Simulation summary

r2SCAN run on hexagonal CdIn3 (P63/mmc, No. 194) finished: calculated energy gap = 0.00 eV
r2SCAN+rVV10 run on Co2MnAl (110) (Fm-3m) with an Al (110) (Fm-3m) overlayer finished: work of separation W_sep = 3.74 J m⁻², shortest interatomic distance across the interface = 2.37 Å, contact potential difference (CPD) = -0.587 eV
r2SCAN+rVV10 with HSE06 band edges run on RuB2 (001) (Pmmn)/WS2 (0001) (P63/mmc) interface (remark: this method failed a lab check: a barrier's change between two metals on one substrate) finished: electron barrier height = 0.389 eV, hole barrier height = 1.11 eV
r2SCAN+rVV10 run on Sb2Te3 (0001) (R-3m) with a Zn2SiO4 (12-3-1) (R-3) overlayer, lattice match 2 finished: work of separation W_sep = 0.450 J m⁻², shortest interatomic distance across the interface = 2.56 Å, interface dipole Δ = 1.04 eV
r2SCAN+rVV10 run on Fm-3m Au(110) on Fm-3m Rb2O(110), fit 3 finished: shortest interatomic distance across the interface = 2.00 Å, interface dipole Δ = 2.62 eV
r2SCAN+rVV10 with HSE06 band edges run on Ca3SnO (110) (Pm-3m)/Rb2O (110) (Fm-3m) stack finished: valence band lineup (Ca3SnO measured from Rb2O) = 3.21 eV, conduction band lineup (Ca3SnO measured from Rb2O) = 0.708 eV
r2SCAN+rVV10 with HSE06 band edges run on ThOSe (001) (P4/nmm)/La2O2S (01-11) (P-3m1) stack finished: valence band lineup (ThOSe measured from La2O2S) = 0.860 eV, conduction band lineup (ThOSe measured from La2O2S) = -1.91 eV
r2SCAN+rVV10 with HSE06 band edges run on Pm (0001) (P63/mmc)/SnS2 (0001) (P-3m1) interface (remark: this method failed a lab check: a barrier's change between two metals on one substrate; 4f levels left out) finished: electron barrier height = 0.983 eV, hole barrier height = 1.30 eV
r2SCAN+rVV10 run on HfO2 (101) (P42/nmc) with a Co2FeAl (111) (Fm-3m) overlayer (remark: this method failed a lab check: work of separation) finished: work of separation W_sep = 1.66 J m⁻²
HSE06 + SOC run on interface of Ge with GeSn (6.25% Sn) on Si0.75Ge0.25(110) finished: conduction band lineup (Ge0.9375Sn0.0625 measured from Ge) = -0.187 eV, valence band lineup (Ge measured from Ge0.9375Sn0.0625) = -0.131 eV, calculated band gap of Ge = 0.432 eV, calculated band gap of Ge0.9375Sn0.0625 = 0.114 eV
r2SCAN+rVV10 run on AlNbO4 (001) (C2/m) with a CdZnTe2 (100) (P-4m2) [zincblende (110)] overlayer finished: work of separation W_sep = 0.230 J m⁻², shortest interatomic distance across the interface = 2.37 Å, interface dipole Δ = 0.465 eV
r2SCAN+rVV10 run on LaAlO3 (110) (Pm-3m) with a WSi2 (001) (I4/mmm) overlayer (remark: this method failed a lab check: work of separation) finished: work of separation W_sep = 1.86 J m⁻²